DFT results

Q: What does RPBE give for WMoSe2Te2 (P3m1) (ε_[11-20] = -1.5%, uniaxial) (remark: doubtful)?
A: The electron effective mass is 0.55 electron masses.

Q: What does rVV10 give for ScB2N3 (C2/m) (in the unit cell of AlB2N3)?
A: The electron effective mass is 0.76 electron masses.

Task: estimate the GGA-PBEsol result for ordered In0.5Al0.5Sb (P3m1).
Answer: electron effective mass 0.06 electron masses

Task: estimate the GGA-PBEsol result for ordered W0.5Mo0.5O2 (P-6m2) (-3% biaxial strain in (0001), no Poisson relaxation).
Answer: electron effective mass 0.67 electron masses

Task: estimate the r2SCAN+D4 result for In2GaAlO6 (R3) (under biaxial strain of +2% in the (0001) plane).
Answer: electron effective mass 0.24 electron masses

Q: What does r²SCAN give for Mg2CdZnO4 (Pm) (shear strain of +3.38% between the [001] and [010] directions)?
A: The electron effective mass is 0.26 electron masses.

Q: What does r2SCAN+rVV10 give for tetragonal LaOBiS2 (ε_[110] = +0.75%, uniaxial)?
A: The electron effective mass is 0.24 electron masses.

Task: estimate the GGA-PBE result for PbZnSeTe (R3m).
Answer: electron effective mass 0.46 electron masses

Q: What does GGA-PBE give for LuBi2O4Cl (P4/mmm)?
A: The electron effective mass is 0.26 electron masses.

Task: estimate the GGA-PBE result for KBiHf2O6 (Amm2) (under biaxial strain of +0.8% in the (001) plane) (remark: doubtful).
Answer: electron effective mass 1.14 electron masses

Q: What does LDA give for Y5InN6 (C2/m)?
A: The electron effective mass is 0.24 electron masses.

Task: estimate the r²SCAN result for InGa5P3As3 (Cm) (under biaxial strain of -0.75% in the (001) plane).
Answer: electron effective mass 0.12 electron masses

Q: What does GGA-PBE give for In4GaAl3N8 (Cm)?
A: The electron effective mass is 0.13 electron masses.

In the lab, unstrained SiC (4H, P63mc) shows an electron mass of 0.36 m_e (conductivity).
Q: What does PBEsol+D3 give for 4H-SiC (under biaxial strain of -3% in the (0001) plane)?
A: The electron effective mass is 0.34 electron masses.

Task: estimate the GGA-PBE result for BaAl2HfO6 (I-42m).
Answer: electron effective mass 1.56 electron masses

Task: estimate the GGA-PBE result for CaSnO3 (Pm-3m) (in the unit cell of CaTiO3).
Answer: electron effective mass 0.29 electron masses

Q: What does GGA-PBEsol give for InGaAlN3 (Cmc2_1) (under biaxial strain of +1% in the (010) plane)?
A: The electron effective mass is 0.16 electron masses.

Q: What does r²SCAN give for ordered AlAs0.5Sb0.5 (P3m1)?
A: The electron effective mass is 0.13 electron masses.

Q: What does GFN1-xTB (tight binding) give for GeSi2N4 (Pm)?
A: The electron effective mass is 0.88 electron masses.

Q: What does GLLB-SC give for ordered AlP0.5Sb0.5 (R3m) (remark: doubtful)?
A: The electron effective mass is 0.19 electron masses.

When unstrained Nb2O5 (phase not stated) is measured, the electron mass is 3 m_e (density-of-states).
Task: estimate the optB88-vdW result for Nb2O5 (P2_1/m) (ε_[100] = -2.4%, uniaxial) (remark: doubtful).
Answer: electron effective mass 1.04 electron masses

Task: estimate the GGA-PBEsol result for ordered NaBr0.75Cl0.25 (Pm-3m) (1.5 GPa).
Answer: electron effective mass 0.32 electron masses

Task: estimate the rSCAN result for LuAlO3 (R3c) (+1.6% biaxial strain in the (0001) plane, other dimensions held).
Answer: electron effective mass 0.39 electron masses

Q: What does TPSS give for TiWO5 (Pmc2_1) (shear strain of +2.25% between the [001] and [010] directions) (remark: doubtful: the cell may not be fully relaxed)?
A: The electron effective mass is 1.02 electron masses.